{"compound": "Rh4GeB", "space_group": "No. 62", "system": "(100) face", "method": "DFT (r2SCAN)", "surface energy [J/m2]": 1.87}
{"compound": "CsTa14Si14N35", "space_group": "P-6", "method": "DFT (r2SCAN)", "remark": "the magnetic order is undecided", "net magnetic moment [μB/atom]": 0.06}
{"compound": "FeTiSi2", "space_group": "No. 55", "system": "(100) face", "method": "DFT (r2SCAN)", "work function [eV]": 4.04}
{"compound": "ZnRu2W", "space_group": "No. 225", "system": "face: (1 0 0)", "method": "PBEsol, with faces that a learned potential relaxed and DFT didn't", "formation energy of a 5 nm particle, from slabs that a learned potential relaxed and DFT didn't [eV per atom]": 0.247}
{"compound": "In2MgLi4GeTe2S6", "space_group": "No. 3", "method": "r2SCAN+rVV10", "formation energy [eV/atom]": -1.02}
{"compound": "V2YLaO6", "space_group": "No. 11", "method": "DFT (r2SCAN)", "formation energy [eV/atom]": -3.28}
{"compound": "Cu4Se3", "space_group": "No. 176", "method": "DFT (r2SCAN)", "volume [Å³/atom]": 21.6}
{"compound": "RaBa23Bi15O64N", "space_group": "No. 160", "method": "DFT (r2SCAN)", "density [g/cm³]": 6.61, "energy above competing phases [meV/atom]": 110, "cohesive energy [eV/atom]": 4.47}
{"compound": "ScSbSe3", "space_group": "R3m", "system": "interstitial H", "method": "the study of a defect (r2SCAN+rVV10, against HSE06's band edges)", "defect's formation energy in mid-gap, under the growth that favours it [eV]": 1.50}
{"compound": "NbHf5C6", "space_group": "No. 151", "system": "(10-11) face", "method": "DFT (r2SCAN)", "surface energy [J/m2]": 3.46}
{"compound": "Mo8B16H", "space_group": "No. 160", "system": "spin polarisation off", "method": "DFT (r2SCAN)", "volume [Å³/atom]": 8.8}
{"compound": "Nb3Se2S4", "space_group": "No. 86", "system": "(210) face", "method": "DFT (r2SCAN)", "remark": "perhaps lowered by a distortion", "surface energy [J/m2]": 0.48}
{"compound": "Y2Si4N7", "space_group": "No. 1", "method": "DFT (r2SCAN)", "volume [Å³/atom]": 12.2}
{"compound": "TcNa2O4F", "space_group": "No. 141", "method": "DFT (r2SCAN)", "hole self-trapping energy [eV]": 1.25, "depth of the self-trapped hole's level [eV]": 2.51}
{"compound": "Cu2Ga2TeSe3", "space_group": "C2", "system": "neutral Ga vacancy", "method": "DFT (r2SCAN)", "change of the net moment by a vacancy [μB]": 0.00}
{"compound": "zinc-blende manganese mononitride", "system": "(110) face", "method": "DFT (r2SCAN)", "work function [eV]": 4.10}
{"compound": "zinc diselenite", "space_group": "No. 60", "system": "(101) face", "method": "r2SCAN+rVV10", "surface energy [J/m2]": 0.54}
{"compound": "DyTaO4", "space_group": "P2/c", "method": "DFT (r2SCAN)", "remark": "4f moments left out", "net magnetic moment [μB/atom]": 0.00}
{"compound": "Co4Fe5", "space_group": "No. 139", "system": "dilute solid solution of copper", "method": "DFT (r2SCAN)", "heat of solution of Cu [eV]": 0.67, "heat of solution of Cu at saturation [eV]": 0.67, "change of volume by one atom of Cu [Å³]": -1.3, "excess of the heat at saturation over that from the element [eV]": 0.00}
{"compound": "Hf12AgC8S8", "space_group": "R-3m", "method": "DFT (r2SCAN)", "formation energy [eV/atom]": -1.28}
{"compound": "barium cyanamide", "space_group": "No. 166", "method": "DFT (r2SCAN)", "computed band gap [eV]": 3.19}
{"compound": "Cu3W7Zr2", "space_group": "No. 123", "method": "DFT (r2SCAN)", "volume [Å³/atom]": 15.9}
{"compound": "Sr4GeP4", "space_group": "No. 218", "method": "DFT (r2SCAN)", "formation energy [eV/atom]": -1.15}
{"compound": "Zr3O5Cl2", "space_group": "No. 12", "method": "DFT (r2SCAN)", "net magnetic moment [μB/atom]": 0.00}